{"compound": "VTa2B2", "space_group": "P4/mbm", "system": "on the lattice of VMo2B2", "method": "HISS+SOC", "density of states N(E) averaged over approximately E_F ± 0.2 eV [states/eV per atom]": 0.226}
{"compound": "Ni1 P2 W1", "space_group": "P6₃/mmc", "method": "r2SCAN", "density of states N(E) averaged over approximately E_F ± 0.2 eV [states/eV per atom]": 0.237}
{"compound": "As2 Os3", "space_group": "P3̄m1", "method": "LDA", "density of states N(E) averaged over approximately E_F ± 0.2 eV [states/eV per atom]": 0.700}
{"compound": "Al2 Ni1 Ru1", "space_group": "Fm3̄m", "method": "HSE06", "density of states N(E) averaged over approximately E_F ± 0.2 eV [states/eV per atom]": 0.305, "average electron speed at the Fermi level [10⁵ m/s]": 5.093}
{"compound": "C1 Mg1 Zr3", "space_group": "Pm3̄m", "method": "LDA", "density of states N(E) averaged over approximately E_F ± 0.2 eV [states/eV per atom]": 0.556, "G_H [GPa]": 87.18, "aggregate Young's modulus Y (VRH) [GPa]": 214.5, "elastic stiffness constant C11 [GPa]": 282.2, "elastic stiffness constant C12 [GPa]": 57.69, "elastic stiffness constant C44 [GPa]": 73.56}
{"compound": "GaP", "space_group": "I4mm", "method": "r2SCAN", "density of states N(E) averaged over approximately E_F ± 0.2 eV [states/eV per atom]": 0.343, "average electron speed at the Fermi level [10⁵ m/s]": 8.467, "orientationally averaged unscreened plasma frequency [eV]": 6.512, "basal-plane Drude plasma energy ħω_p [eV]": 7.614, "c-axis Drude plasma frequency [eV]": 3.357, "direction-averaged resistivity scaling figure of merit (ρ_0λ) [10⁻¹⁶ Ω m²]": 11.39}
{"compound": "B2 Cu1 Zr2", "space_group": "Cmmm", "method": "r2SCAN", "density of states N(E) averaged over approximately E_F ± 0.2 eV [states/eV per atom]": 0.451, "orientationally averaged unscreened plasma frequency [eV]": 4.271, "direction-averaged resistivity scaling figure of merit (ρ_0λ) [10⁻¹⁶ Ω m²]": 13.19}
{"compound": "Al1 La3 O1", "space_group": "P4/mmm", "method": "PBEsol", "density of states N(E) averaged over approximately E_F ± 0.2 eV [states/eV per atom]": 0.945, "G_H [GPa]": 22.03, "aggregate Young's modulus Y (VRH) [GPa]": 59.31, "elastic stiffness constant C11 [GPa]": 88.69, "elastic stiffness constant C12 [GPa]": 39.38, "elastic stiffness constant C13 [GPa]": 62.55}
{"compound": "Ba1 Ge1 N1", "space_group": "R3̄m", "method": "LDA", "density of states N(E) averaged over approximately E_F ± 0.2 eV [states/eV per atom]": 0.951}
{"compound": "ordered In₀.₅Ga₀.₅", "space_group": "Cmcm", "method": "GAM", "remark": "doubtful: it relaxed to a cell whose proportions differ from the given one's by over 8%", "density of states N(E) averaged over approximately E_F ± 0.2 eV [states/eV per atom]": 0.455, "average electron speed at the Fermi level [10⁵ m/s]": 11.41}
{"compound": "C1 Nb2 Pb1", "space_group": "P6₃/mmc", "system": "lattice fixed to that of Nb₂GaC", "method": "WC", "density of states N(E) averaged over approximately E_F ± 0.2 eV [states/eV per atom]": 0.408}
{"compound": "HfTe", "space_group": "P-6m2", "method": "LDA", "density of states N(E) averaged over approximately E_F ± 0.2 eV [states/eV per atom]": 0.123}